We ran r²SCAN + SOC on KAcHfO<sub>4</sub> (space group #107) and found that its hole-band spin splitting is 81 meV and its spin splitting of the conduction band is 0.00 meV. When LuNi2Ge2 (space group I4/mmm) is calculated with r²SCAN, the absorptive part of the interband relative permittivity at 3 eV is 10 and the absorptive part of the interband relative permittivity at 5 eV is 8.3. When LaInSn<sub>6</sub> (space group #123) is calculated with r²SCAN, the density of states at the Fermi level with spin-orbit coupling is 0.36 per eV per atom. We ran r²SCAN+U on V<sub>2</sub>O<sub>3</sub>F (space group #63) and found that its electron effective mass along the a axis is 9.8 m_e, its electron effective mass along the b axis is 12 m_e and its electron effective mass along [001] is 15 m_e. When CeNiZn<sub>2</sub> (space group #63) is calculated with r²SCAN, the resistivity–mean free path product along the worst axis is 38.4 ×10⁻¹⁶ Ω m². When TiTa<sub>6</sub>Mo<sub>2</sub> (space group #12) is calculated with r²SCAN, the bulk modulus B<sub>0</sub> is 200 GPa. We ran r²SCAN+U on Sr6MnO8 (space group Fm-3m) and found that its average spin moment per Mn atom including induced moments is 3 μ_B. We ran r²SCAN on TiCuAl2 (space group P4/mmm) and found that its Re(ε) at 633 nm is 4.1 and its dielectric loss factor ε″ at 633 nm wavelength is 26. We ran r²SCAN on La<sub>6</sub>RhIrPt<sub>2</sub> (space group #146) and found that its formation energy is -0.86 eV atom⁻¹. When YFe6Al6 (space group Immm) is calculated with r²SCAN (remark: metallic, and in good metals electrons carry most of the heat), the K/μ is 1.36, the longitudinal wave speed c<sub>L</sub> is 6.68 km s⁻¹, the transverse acoustic velocity is 4.07 km s⁻¹, the average sound velocity is 4.50 km s⁻¹, the Θ<sub>D</sub> is 553 K and the minimum lattice contribution to the thermal conductivity is 1.4 W/m·K. When RaGa<sub>2</sub>GeS<sub>6</sub> (space group #1) is calculated with r²SCAN shifted to the HSE06 gap, the direct-transition absorption onset at α = 1 × 10⁴ cm⁻¹ is 3.89 eV, the calculated excess of the optical onset over the energy gap is 0.07 eV, the direct-transition absorption onset at α = 10 × 10⁴ cm⁻¹ is 4.05 eV, the direct-transition absorption coefficient α(589 nm) is 0.00 per μm and the maximum theoretical PV efficiency for a 0.5-micrometer-thick absorber (direct absorption only) is 0.1 %. When Cu2PdSe4 (space group Imma) is calculated with r²SCAN, the unscreened plasma energy of the conduction electrons is 3.03 eV, the smallest principal Drude plasma energy ħω_p is 2.62 eV, the lowest bulk plasmon energy is 18.76 eV, the localised surface plasmon Q factor (−ε<sub>1</sub>/ε<sub>2</sub>) for 633 nm light is 0.28, the solar absorptance α<sub>s</sub> (opaque) is 42 % and the visible light transmittance of a 10 nm film is 30 %. We ran r²SCAN+rVV10 on Mn<sub>3</sub>PS<sub>8</sub> (space group #166) and found that its average Bader volume per Mn atom is 8.8 Å3, its average Bader volume per P atom is 10.2 Å3 and its average Bader volume per S atom is 22.9 Å3. We ran r²SCAN on Mg3Rh2IrIn3 (space group P-62m) and found that its interband ε<sub>2</sub> averaged over 800–2500 nm is 28. We ran r²SCAN+rVV10 on ordered Bi<sub>2</sub>Se<sub>1.5</sub>S<sub>1.5</sub> (space group #26) and found that its electron effective mass along [001] is 0.42 m_e, its electron effective mass along the a axis is 0.45 m_e and its electron effective mass along the b axis is 1.3 m_e. When ordered Mg<sub>1.5</sub>Zn<sub>2.5</sub>Ga (space group #15) is calculated with r²SCAN, the Zn-3d N(E<sub>F</sub>) per eV per Zn atom is 0.008, the Ga-4s N(E<sub>F</sub>) per eV per Ga atom is 0.068 and the Ga-4p N(E<sub>F</sub>) per eV per Ga atom is 0.37. We ran r²SCAN + SOC on Ca<sub>6</sub>Sn<sub>2</sub>NF (space group #225) and found that its bandgap (r2SCAN, SOC included) is 0.27 eV. We ran r²SCAN on La<sub>2</sub>Pd<sub>6</sub>Ga (space group #164) (remark: metallic, and in good metals electrons carry most of the heat) and found that its K/μ is 3.13, its longitudinal wave speed c<sub>L</sub> is 4.17 km s⁻¹, its transverse acoustic velocity is 1.97 km s⁻¹, its average sound velocity is 2.22 km s⁻¹, its Θ<sub>D</sub> is 248 K and its minimum lattice contribution to the thermal conductivity is 0.63 W/m·K. When Zr<sub>6</sub>CuBi<sub>2</sub> (space group #189) is calculated with r²SCAN, the electronic density of states at the Fermi level N(E<sub>F</sub>) is 0.76 per eV per atom. We ran r²SCAN+rVV10 on Tl<sub>4</sub>MgBr<sub>6</sub> (space group #128) and found that its calculated smallest same-k valence-to-conduction gap with SOC is 2.49 eV. When BaRh<sub>4</sub>Si<sub>4</sub> (space group #87) is calculated with r²SCAN, the Bader partial charge averaged over Ba sites is 1.32 e, the Bader partial charge averaged over Rh sites is -1.22 e and the Bader partial charge averaged over Si sites is 0.89 e. When Fe<sub>2</sub>IrAl<sub>3</sub> (space group #123) is calculated with r²SCAN, the formation energy is -0.47 eV atom⁻¹. When Y<sub>2</sub>MgSnN (space group #123) is calculated with r²SCAN, the reflection dip wavelength λ<sub>dip</sub> is 410 nm and the R at the reflectance dip is 38 %. We ran r²SCAN on CaYRu<sub>2</sub>In<sub>4</sub> (space group #38) and found that its number of electrons in occupied 5p states per In atom is 2.1 and its centroid of the occupied In 5p PDOS (E<sub>F</sub> = 0) is -2.74 eV.